Simulation summary

the reaction IrCl(CO)3* → IrCl(CO)2* + CO* on Ir(111) by harmonic transition-state theory on r2SCAN+rVV10//rev-vdW-DF2 (remark: the same calculation in rev-vdW-DF2 missed its lab check on barriers; it probably has a faster way to split) => log10(k_1/s⁻¹), forward step, T = 200 °C 12.4, log10(k_1/s⁻¹), forward step, T = 300 °C 12.5, log10(k_1/s⁻¹), forward step, T = 400 °C 12.5, base-10 logarithm of the per-site reverse rate constant in s⁻¹ at 300 °C and unit coverages 7.0, log10 of the reactive sticking probability at 300 °C 0.0
Cl atom loss from gaseous BCl2I to form BClI by ωB97M-V//ωB97X-D3(BJ) (remark: not checked against measurements) => dissociation energy at 0 K 5.10 eV